Computed values

Q: What does DFT-PBEsol give for Cr2MoFe6Si3 (Immm) (remark: doubtful: the cell and its end members may not have kept one structure)?
A: The energy of mixing from CrFe2Si and MoFe2Si in the Fm-3m structure is 4.119 meV/atom.

Task: estimate the MACE-MPA-0 (machine-learned potential) result for CrMo2Fe6Si3 (Immm) (remark: doubtful: the cell and its end members may not have kept one structure).
Answer: energy of mixing from CrFe2Si and MoFe2Si in the Fm-3m structure -2.195 meV/atom